With PBEsol, we obtain for RuNi (space group P4/mmm) a volumetric mass density of 11.13 g/cm3, a mean nearest-neighbour distance of 2.564 Å, a lattice parameter along the a axis of 2.564 Å, a unit cell dimension c of 3.626 Å and a mean bond length between the Ni site and its 12 nearest neighbours of 2.564 Å.